| crystal | system | theory | cell parameter a [Å] | cell length b [Å] | c lattice constant [Å] | average distance from the dopant site to its 7 nearest neighbors [Å] | atomic volume change ΔΩ/Ω0 [%] |
|---|---|---|---|---|---|---|---|
| B27 TiSi | vanadium replacing Ti, x_V = 12.5% | DFT (PBE) | 6.478 | 3.641 | 4.984 | 2.591 | -1.504 |